Calculated properties

At the r²SCAN level, GeSi<sub>2</sub>N<sub>4</sub> (#6) ((100)-plane biaxial strain: -1.5%) shows a calculated E<sub>gap</sub> of 4.23 eV. According to LDA, TiMoSe<sub>4</sub> (#187) (uniaxially strained by +0.75% along [0001]) has a calculated E<sub>gap</sub> of 0.00 eV. At the r²SCAN level, WRuP2I2 (P-6m2) shows a calculated E<sub>gap</sub> of 0.00 eV. At the GFN1-xTB (tight binding) level, NbW<sub>2</sub>MoS<sub>8</sub> (#44) (uniaxially strained by -3% along [001]) shows a calculated E<sub>gap</sub> of 0.00 eV. According to SCAN, TiSiO<sub>4</sub> (#216) has a calculated E<sub>gap</sub> of 4.49 eV. According to HSE06@PBE, Hf<sub>3</sub>Si<sub>3</sub>N<sub>8</sub> (#146) (uniaxially strained by +1.5% along [0001]) has a calculated E<sub>gap</sub> of 4.01 eV. At the PBE0@PBE level, K<sub>2</sub>Be<sub>2</sub>AsSb (#187) shows a calculated E<sub>gap</sub> of 1.81 eV. According to PBEsol, Al2PAs (P3m1) (-3% uniaxial strain along [0001]) has a calculated E<sub>gap</sub> of 1.43 eV. At the HSE06@PBE level, SnSi<sub>5</sub> (#12) shows a calculated E<sub>gap</sub> of 0.65 eV. According to HSE06@PBE, Al2S3 (R-3c) (+2% biaxial strain in the (0001) plane) has a calculated E<sub>gap</sub> of 3.41 eV. In the lab, unstrained Al2S3 (P61) shows a band gap of 4.1 eV. According to PBE, In<sub>3</sub>B<sub>2</sub>PSb<sub>4</sub> (#160) has a calculated E<sub>gap</sub> of 0.00 eV. At the PBE0@PBE level, Cs2AgInCl6 double perovskite (Fm-3m) (+4.5% biaxial strain in the (001) plane) shows a calculated E<sub>gap</sub> of 2.99 eV. According to HSE06@PBE, ordered CdS<sub>0.5</sub>Te<sub>0.5</sub> (#115) (+1.5% equibiaxial strain in (110), other strain components zero) has a calculated E<sub>gap</sub> of 1.04 eV. At the HSE06@PBE level, ZrGe<sub>3</sub>O<sub>8</sub> (#21) shows a calculated E<sub>gap</sub> of 4.26 eV. At the PBE0@PBE level, ordered Ge<sub>0.25</sub>Si<sub>0.75</sub>O<sub>2</sub> (#71) (under 4 GPa pressure) shows a calculated E<sub>gap</sub> of 6.85 eV. At the r²SCAN level, KSrNbTaO<sub>6</sub> (#216) shows a calculated E<sub>gap</sub> of 0.00 eV. At the HSE06@PBE level, InGa<sub>2</sub>AlP<sub>4</sub> (#6) (uniaxially strained by +2% along [001]) shows a calculated E<sub>gap</sub> of 1.89 eV. According to PBEsol, KSrTiBiO<sub>6</sub> (#216) has a calculated E<sub>gap</sub> of 0.58 eV. At the SCAN level, YIn<sub>2</sub>AlO<sub>6</sub> (#146) (uniaxially strained by -0.8% along [0001]) shows a calculated E<sub>gap</sub> of 2.94 eV. According to r²SCAN, MoNBr (#65) (under 6 GPa pressure) has a calculated E<sub>gap</sub> of 0.00 eV. According to mBJ, AuGaGeSe<sub>4</sub> (#82) (strained +6.75% in shear between [001] and [100]) has a calculated E<sub>gap</sub> of 1.12 eV. At the PBEsol level, ordered Si<sub>0.5</sub>Ge<sub>0.25</sub>Sn<sub>0.25</sub> (#160) (strained +4.5% in shear between [11-20] and [0001]) shows a calculated E<sub>gap</sub> of 0.00 eV. At the HSE06@PBE level, WO3 (P-421m) (+1.5% uniaxial strain along [110]) shows a calculated E<sub>gap</sub> of 3.06 eV. Experiment gives WO3 (P21/c) a band gap of 2.7 eV (n-type). At the HSEsol level, CdHgCl<sub>2</sub>Br<sub>2</sub> (#11) (ordering with P21/m symmetry, 0% of pairs unlike) shows a calculated E<sub>gap</sub> of 3.07 eV. According to PBEsol0, ordered CdS<sub>0.5</sub>Se<sub>0.5</sub> (#156) has a calculated E<sub>gap</sub> of 2.10 eV. At the B3LYP level, GeSi<sub>2</sub>O<sub>6</sub> (#15) shows a calculated E<sub>gap</sub> of 5.99 eV. At the GW (G₀W₀@PBE) level, zinc-blende CdS (F-43m) shows a calculated E<sub>gap</sub> of 2.16 eV. Experiment gives CdS (F-43m) a band gap of 2.4 eV (zincblende, 300 K, direct). According to PBE, LiCrO2 (C2/m) has a calculated E<sub>gap</sub> of 1.49 eV. According to PBE, FeO (#225) ((001)-plane biaxial strain: +0.5%) has a calculated E<sub>gap</sub> of 0.00 eV. According to PBE0@PBE, BaSnHf2O6 (Pmm2) (+1.6% biaxial strain in the (001) plane) has a calculated E<sub>gap</sub> of 4.74 eV. At the HSEsol level, Sr<sub>2</sub>MnFeO<sub>6</sub> (#123) (strained +2.25% in shear between [110] and [001]) shows a calculated E<sub>gap</sub> of 0.00 eV. According to r²SCAN, Mg3In2O5F2 (I4/mmm) has a calculated E<sub>gap</sub> of 0.72 eV.